Simulation summary

clean MgO(100), Cl atom (in Cl3Ti; bonded to Ti, and to Mg of the surface) of the adsorbed product of the step TiCl4 → TiCl3* + Cl*, coverage = 0.71/nm2 | r²SCAN ΔSCF on r²SCAN+rVV10 geometries (remark: its lab check passed, but had no case like this; the product may have lower forms) | Cl 2p3/2 core-level binding energy (CLBE, from the surface's pre-adsorption vacuum level, aligned to one measured peak): 202.52 eV
RuSi (Pm3̄m), suspended (111)-oriented film, 1.77 nm in thickness,, 21 atomic layers thick, Si-terminated top and bottom, current in the [101̄] direction at 300 K | PBEsol on rescaled r²SCAN geometries (remark: not checked against measurements) | specific ballistic conductance (G/A) divided by its bulk value: 1.07 | conductivity relative to bulk at the same constant relaxation time: 0.822
the aqueous cleavage of the Si-F bond of Si(OH)3-F by OH⁻, 1 further explicit water, etchant at 1 mol/L, associative path | ωB97M-V/C-PCM//B3LYP-D4 (remark: this method missed its lab check; with so few waters the separated reactants lie too high, so the etchant seems too reactive) | Gibbs free energy of the reactant complex relative to the separated reactants at 25 °C: -53.4 kJ/mol | Gibbs energy of activation for TS1 measured from the separated reactants (Si-O formation and H transfer, 25 °C): -13.3 kJ/mol | ΔG(separated reactants → intermediate adduct) at 25 °C: -63.3 kJ/mol | G(TS2) − G(separated reactants) for the Si–F bond-breaking step at 25 °C: -51.7 kJ/mol | ΔG(separated reactants → product complex) at 25 °C: -72.9 kJ/mol
Ge, pair made of substitutional S and substitutional P (SGe–PGe), at the measured lattice, charge +1, atom: Ge with 1 S at 2.37 Å and 3 Ge at 2.42 to 2.47 Å, 2.4 Å from the defect | HSE06 ΔSCF on r²SCAN geometries (remark: such values missed their lab check; one k-point can split like atoms by about 0.3 eV) | Ge 2p core-electron binding energy shift (ΔCEBE) relative to the pristine lattice: 0.82 eV
monoclinic HfO₂, pair made of the H interstitial and a Ba atom occupying a Hf lattice site (Hᵢ–Ba_{Hf}), total magnetic moment 0 μB for q = +1 and 1 μB for q = 0 | r2SCAN meta-GGA (remark: one charge is never the lowest (negative U); such values missed their lab check) | accepting-mode phonon energy ħΩ for charge state +1, along the +1/0 configuration coordinate: 39 meV | Franck–Condon relaxation energy in charge state 0 after a vertical transition from charge state +1: 3.68 eV | Huang–Rhys factor S for relaxation in charge state 0 from the geometry of charge state +1: 130 | accepting-mode phonon energy ħΩ for charge state 0, along the +1/0 configuration coordinate: 26 meV
ZrHfO₄ (Pc), pair made of the H interstitial and a Ta atom occupying a Hf lattice site (Hᵢ–Ta_{Hf}), net spin moment: 1 μB for charge -1, 0 μB for charge -2, metastable defect configuration for charge -1 | HSE06 + one-dimensional multiphonon theory (remark: a lower electronic state was found; such values missed their lab check badly, and real capture can be far faster) | σn(T = 300 K) for direct multiphonon capture of an electron at a defect of charge -1: 3.2e-16 cm² | σn(T = 150 K) for direct multiphonon capture of an electron at a defect of charge -1: 9.9e-17 cm² | σn(T = 450 K) for direct multiphonon capture of an electron at a defect of charge -1: 5e-16 cm² | electron capture coefficient Cn at room temperature by direct multiphonon capture, initial charge state -1: 2.7e-09 cm³/s | Ea of the electron capture cross section around 300 K, defect initially in charge state -1: 0.03 eV
GaN, Hg atom occupying a Ga lattice site (HgGa), charge +1, spin 1, about Cs symmetry, nucleus: Ga with 4 N at 1.93 to 1.97 Å, 1.97 Å from the atom with the most spin | HSE06 hybrid DFT (remark: the isotropic part lacks core polarization) | isotropic hyperfine parameter a(⁶⁹Ga): -39.5 MHz | axial hyperfine coupling constant b of ⁶⁹Ga (with A∥ = a + 2b): 1.00 MHz
a-In–Ga–Zn–O with cation ratio In:Ga:Zn = 10:1:1, O atom (bonded to 4 In; 3.31 Å from the defect) at interstitial H (charge -1; as a hydroxyl; nearest metals In at 2.4 Å, In at 2.5 Å, In at 2.7 Å, In at 2.9 Å and Ga at 3.2 Å) | r2SCAN meta-GGA (remark: not checked against measurements; a learned potential made the glass; it may ionize in a larger cell; metals trap two of the electrons, and in HSE06 such forms are almost never as stable as charge +1; includes a lasting rearrangement of the glass; without the cell's charged background, about 0.2 eV higher per unit of positive charge; with the core hole its sign may differ) | initial-state contribution to the O 1s binding energy shift from the average over O atoms in the defect-free film: -0.40 eV | initial-state O 1s core-level shift (CLS) from the same atom's binding energy in the pristine structure: 0.01 eV
C dangling bond (backed by three C, a C on a Si site of the top layer) with Sb in place of the C near the interface of SiO2 on the polar faces of 4H-SiC (model 4), d = 1.1 Å into 4H-SiC, interface 1: SiO₂/Si-face 4H-SiC(0001) | HSE06 hybrid DFT (remark: one site in one model; not checked against measurements) | passivation reaction energy (negative if exothermic) exchanging atoms with rhombohedral Sb and graphite (Fermi level at mid-gap of 4H-SiC): -1.97 eV
an O vacancy with added N near the interface of Al2O3 on In0.5Ga0.5As(110), 0.3 Å into the amorphous Al2O3 from interface 1, the upper (110) face of In0.5Ga0.5As against Al2O3 | HSE06 hybrid DFT (remark: one site in one model) | net spin magnetic moment in charge state +1: 0.00 μB | shortest interatomic distance from the N atom to a bonded neighbour, Al, charge state +1: 1.771 Å | IAO atomic charge of N for the defect in charge state +1: -1.06 e
one H atom on free-standing monolayer h-BN with a six-atom hole (one ring) whose 6 rim atoms each carry one H | r²SCAN+rVV10 (remark: r2SCAN+rVV10 missed the one such barrier measured; a lower path may be missing; changing places with one of the sheet's atoms may be far easier; changing places with one of the sheet's atoms is probably far easier) | through-sheet diffusion barrier measured from the landing position: 0.53 eV | ETS for permeation (relative to the free atom): 0.05 eV | energy relative to ½ H₂ at the transition state for passing through: 2.38 eV | ETS for crossing the sheet vs an adatom on the pristine sheet: 0.12 eV
amorphous In-Ga-Zn oxide (In:Ga:Zn = 2:3:1), Ga atom (bonded to 5 O at 1.84 to 2.29 Å) (the lower in coupling of 2 such), defect-free, quenched sample 7 | r²SCAN with semicore states (remark: such values missed their lab check; a learned potential made the glass) | NQCC C_Q for Ga-71: -29.4 MHz